{"formula": "cubic intermetallic FeIrPt2", "sg": "Fm-3m", "xc": "PBE", "formation energy per atom [eV atom⁻¹]": 0.17}
{"formula": "tetragonal tungsten triselenide", "sg": "P4/ncc", "xc": "PBE", "mean atomic volume [Å^3/atom]": 29.6}
{"formula": "trigonal palladium thiophosphate", "sg": "P-3m1", "xc": "GLLB-SC", "directional harmonic mean hole mass ⟨1/mh*⟩⁻¹ [m₀]": 1.535}
{"formula": "TaSi7C8", "sg": "P3m1", "xc": "PET-OMat-S (machine-learned potential)", "remark": "without LO-TO splitting", "top zone-centre optical mode [1/cm]": 885}